Calculated properties

compound	case	method	remark	site-averaged aa component of the O Born effective charge tensor [e]	avg. O Born effective charge (BEC, bb component) [e]	average c-axis Born charge of oxygen [e]
perovskite CaTiO3 with 2 K for Ca and 2 Ta for Ti in 8 formula units	one quasi-random cell, stress-free, space group Cc, pseudocubic axes a ≤ b ≤ c	PBEsol on r2SCAN+rVV10 geometries	not checked against measurements	-3.06	-3.06	-2.85